Tl₃PmAc₂S₆ [C2/m] | r²SCAN+rVV10 shifted to the HSE06 gap | refractive index at 589 nm (along a): 2.68 | refractive index at 589 nm (along b): 2.68 | refractive index at 589 nm (perpendicular to the ab plane): 2.69
K₂BiPuS₄ [P2/m] | r²SCAN+rVV10 shifted to the HSE06 gap | refractive index at 589 nm (perpendicular to the ab plane): 2.28 | refractive index at 589 nm (along a): 2.50 | refractive index at 589 nm (along b): 2.54
AgPS₃ [C2/m] | r²SCAN shifted to the HSE06 gap | refractive index at 589 nm (along b): 2.42 | refractive index at 589 nm (along c): 2.57 | refractive index at 589 nm (perpendicular to the bc plane): 2.71
RbLiPuCl5 [C2/c] | r²SCAN+rVV10 shifted to the HSE06 gap | refractive index at 589 nm (at 27° from a): 1.63 | refractive index at 589 nm (at 48° from c): 1.63 | refractive index at 589 nm (along b): 1.64
Y₂HfS₅ [Pnma] | r²SCAN shifted to the HSE06 gap | refractive index at 589 nm (along a): 2.95 | refractive index at 589 nm (along b): 3.01 | refractive index at 589 nm (along c): 2.96
LaZn₃As₃ [R3̄] | r²SCAN shifted to the HSE06 gap | refractive index at 589 nm (across c): 4.44 | refractive index at 589 nm (along c): 5.02
VP₂O₇ [P1̄] | r²SCAN+U shifted to the HSE06 gap | refractive index at 589 nm (at 15° from b): 1.76 | refractive index at 589 nm (at 9° from a): 1.84 | refractive index at 589 nm (at 30° from c): 2.00
LiBr₃ [R3̄m] | r²SCAN+rVV10 shifted to the HSE06 gap | refractive index at 589 nm (across c): 1.75 | refractive index at 589 nm (along c): 3.54
RbLiErCl5 [C2/c] | r²SCAN+rVV10 shifted to the HSE06 gap | refractive index at 589 nm (at 6° from c): 1.65 | refractive index at 589 nm (nearly perpendicular to the bc plane): 1.67 | refractive index at 589 nm (along b): 1.67
CaBi₂Se₄ [R3̄m] | r²SCAN shifted to the HSE06 gap + SOC | refractive index at 589 nm (across c): 4.00 | refractive index at 589 nm (along c): 3.96
CsMg₂Zn₂P₃ [Pmmm] | r²SCAN shifted to the HSE06 gap | refractive index at 589 nm (along a): 3.12 | refractive index at 589 nm (along b): 3.17 | refractive index at 589 nm (along c): 3.04
TlSrTiCl₆ [Cc] | r²SCAN+U+rVV10 shifted to the HSE06 gap | refractive index at 589 nm (nearly perpendicular to the ab plane): 1.93 | refractive index at 589 nm (along b): 1.97 | refractive index at 589 nm (at 3° from a): 1.98
MnZrSe₃ [P2₁/m] | r²SCAN+rVV10 shifted to the HSE06 gap | refractive index at 589 nm (at 34° from a): 3.22 | refractive index at 589 nm (along b): 4.42 | refractive index at 589 nm (at 45° from c): 4.64
Sr₃PtGa₁₀O₂₀ [C2/m] | r²SCAN shifted to the HSE06 gap | refractive index at 589 nm (nearly perpendicular to the bc plane): 1.83 | refractive index at 589 nm (along b): 1.86 | refractive index at 589 nm (at 3° from c): 1.89
NdNiB₅O₁₀ [P2₁/c] | r²SCAN+U shifted to the HSE06 gap | refractive index at 589 nm (at 10° from a): 1.75 | refractive index at 589 nm (along b): 1.78 | refractive index at 589 nm (nearly perpendicular to the ab plane): 1.79
RbIrCdH₆ [P312] | r²SCAN shifted to the HSE06 gap | refractive index at 589 nm (across c): 2.01 | refractive index at 589 nm (along c): 1.84
C₁₂H₁₈CdN₁₀O₁₀P₂ [P1̄] | r²SCAN+rVV10 shifted to the HSE06 gap | refractive index at 589 nm (at 19° from a): 1.53 | refractive index at 589 nm (at 19° from c): 1.79 | refractive index at 589 nm (at 23° from b): 1.95
CdTiO3 [Pmc21] | r²SCAN shifted to the HSE06 gap | refractive index at 589 nm (along a): 2.43 | refractive index at 589 nm (along b): 2.44 | refractive index at 589 nm (along c): 2.42
Cs₃Pr₂TmS₆ [C2/m] | r²SCAN+rVV10 shifted to the HSE06 gap | refractive index at 589 nm (perpendicular to the ab plane): 2.22 | refractive index at 589 nm (along b): 2.31 | refractive index at 589 nm (along a): 2.32
KLuGeS3 [P21/m] | r²SCAN+rVV10 shifted to the HSE06 gap | refractive index at 589 nm (at 21° from c): 2.38 | refractive index at 589 nm (at 40° from a): 2.64 | refractive index at 589 nm (along b): 3.30
KLiReF₆ [P3̄1c] | r²SCAN shifted to the HSE06 gap | refractive index at 589 nm (across c): 1.47 | refractive index at 589 nm (along c): 1.46
Dy₄Te₃S₄ [C2/m] | r²SCAN+rVV10 shifted to the HSE06 gap | refractive index at 589 nm (along b): 2.85 | refractive index at 589 nm (at 50° from a): 2.99 | refractive index at 589 nm (at 37° from c): 4.26
LiIn(CO3)2 [R-3] | r²SCAN shifted to the HSE06 gap | refractive index at 589 nm (across c): 1.81 | refractive index at 589 nm (along c): 1.59
Tl₃Co₂F₇ [C2] | r²SCAN+U+rVV10 shifted to the HSE06 gap | refractive index at 589 nm (at 37° from c): 1.90 | refractive index at 589 nm (along b): 1.93 | refractive index at 589 nm (at 31° from a): 1.95